* Mn5NiS8 (I-4m2), Zn atom occupying a Mn lattice site (4-fold site), 1 in 10: DFT (r2SCAN) mean density of states in a window of roughly ±0.4 eV centred on E_F 0.381 states/eV per atom, spin polarization ratio near the Fermi energy 95.59 %, net spin magnetisation per cell 23 Bohr magnetons, largest local magnetic moment (spin contribution) 4.044 Bohr magnetons
* 2H-NbS2, Rh atom occupying a Nb lattice site, 1 in 8: rVV10 substitution energy 1.68 eV
* TaTiNbMo5 (Fmm2): MACE-MPA-0 (machine-learned potential) volume 16.4 Å^3/atom
* Ti2VO5 (C2/c), Sn atom occupying a Ti lattice site, 1 in 8: r2SCAN+rVV10 (remark: doubtful: it includes the strain energy of another functional's geometry) substitution energy 4.92 eV